Calculated properties

Crystal, Case, Functional, Remark, "Upper-bound log10 k(p→∞) at 200 °C, with k in s⁻¹", "Upper-bound log10 k(p→∞) at 300 °C, with k in s⁻¹", "Upper-bound log10 k(p→∞) at 400 °C, with k in s⁻¹"
gas-phase reaction Ti(hmds)(OMe)3 → Ti(OMe)3 + hmds, hmds: bis(trimethylsilyl)amido, a collision-limit estimate on ωB97M-V//PBE0-D3(BJ), "not checked against measurements; unsure, as CCSD(T) disagrees", -16.8, -9.8, -5.0
gas-phase reaction RhCp(vtms)(CO) → RhCp(CO) + SiMe3(vinyl), vtms: vinyltrimethylsilane, a collision-limit estimate on r2SCAN-D4//PBE0-D3(BJ), not checked against measurements; the program warned about an electronic state; a ground state's spin is unsure, -3.1, 1.0, 3.9
the gas-phase reaction GaMe2I → GaMeI + Me, -, a collision-limit estimate on PBE0-D3(BJ), not checked against measurements, -14.4, -8.7, -4.6
the gas-phase reaction Zn(nPr)2 → Zn(nPr) + nPr, -, a collision-limit estimate on CCSD(T)//PBE0-D3(BJ), not checked against measurements, -12.4, -6.6, -2.6
gas-phase reaction Mg(Me-amd)2 → Mg(Me-amd) + Me-amd, "Me-amd: N,N'-dimethylacetamidinato", a collision-limit estimate on r2SCAN-D4//PBE0-D3(BJ), not checked against measurements, -24.8, -16.9, -11.4
gas-phase reaction [BH2I]2 → 2 BH2I, -, a collision-limit estimate on ωB97M(2)//PBE0-D3(BJ), not checked against measurements, 6.7, 8.8, 10.2
gas-phase reaction [GeF2]2 → 2 GeF2, -, a collision-limit estimate on ωB97M(2)//PBE0-D3(BJ), not checked against measurements, 8.5, 10.1, 11.2
gas-phase reaction AsI → As + I, -, a collision-limit estimate on r2SCAN-D4//PBE0-D3(BJ), not checked against measurements, -9.3, -5.2, -2.3
gas-phase reaction VCl3(NH2) → VCl3 + NH2, -, a collision-limit estimate on ωB97M-V//PBE0-D3(BJ), "not checked against measurements; unsure, as CCSD(T) disagrees", -11.6, -6.5, -2.9
gas-phase reaction B(SiCl3)Cl2 → BCl2 + SiCl3, -, a collision-limit estimate on CCSD(T)//PBE0-D3(BJ), not checked against measurements, -21.7, -14.6, -9.7
the gas-phase reaction ZnCl(OPh) → ZnCl + OPh, -, a collision-limit estimate on PBE0-D3(BJ), not checked against measurements, -11.5, -6.3, -2.6
gas-phase reaction [Cd(OH)2]2 → 2 Cd(OH)2, -, a collision-limit estimate on ωB97M-V//PBE0-D3(BJ), not checked against measurements; a structure keeps a stray imaginary mode, 1.3, 4.2, 6.2
gas-phase reaction TiCl3(OSiH3) → TiCl3 + OSiH3, -, a collision-limit estimate on PBE0-D3(BJ), not checked against measurements, -29.7, -21.2, -15.3
the gas-phase reaction SnMe3(NEt2) → SnMe3 + NEt2, -, a collision-limit estimate on CCSD(T)//PBE0-D3(BJ), not checked against measurements, -10.6, -5.3, -1.7
gas-phase reaction HfBr2 → HfBr + Br, -, a collision-limit estimate on PBE0-D3(BJ), not checked against measurements; spin-orbit coupling is treated only roughly, -33.9, -25.2, -19.0
gas-phase reaction Ir(CO)3(NO) → Ir(CO)3 + NO, -, a collision-limit estimate on ωB97M(2)//PBE0-D3(BJ), not checked against measurements, -3.2, 0.7, 3.5
gas-phase reaction AlCl2(NMe2) → AlCl2 + NMe2, -, a collision-limit estimate on ωB97M(2)//PBE0-D3(BJ), not checked against measurements, -23.8, -16.2, -10.9
gas-phase reaction Ba(acnac)2 → Ba(acnac) + acnac, acnac: 4-methylamino-3-penten-2-onato, a collision-limit estimate on ωB97M(2)//PBE0-D3(BJ), not checked against measurements, -26.1, -18.0, -12.3
gas-phase reaction Si(OMe)3(OtBu) → Si(OMe)3 + OtBu, -, a collision-limit estimate on ωB97M-V//PBE0-D3(BJ), not checked against measurements, -38.4, -28.2, -20.9
gas-phase reaction InH2(NEt2) → InH2 + NEt2, -, a collision-limit estimate on CCSD(T)//PBE0-D3(BJ), not checked against measurements, -11.5, -6.3, -2.7
gas-phase reaction AlMe2Cl(NH2Me) → AlMe2Cl + MeNH2, -, a collision-limit estimate on ωB97M(2)//PBE0-D3(BJ), not checked against measurements, 4.3, 6.7, 8.4
the gas-phase reaction Si(iBu)(OMe)3 → Si(OMe)3 + iBu, -, a collision-limit estimate on r2SCAN-D4//PBE0-D3(BJ), not checked against measurements, -18.7, -11.8, -7.0
gas-phase reaction TaF4(NH2) → TaF3(NH2) + F, -, a collision-limit estimate on r2SCAN-D4//PBE0-D3(BJ), not checked against measurements, -49.0, -37.3, -29.1
gas-phase reaction GeCl2(NMe2)2 → GeCl2(NMe2) + NMe2, -, a collision-limit estimate on ωB97M(2)//PBE0-D3(BJ), not checked against measurements, -13.5, -7.6, -3.5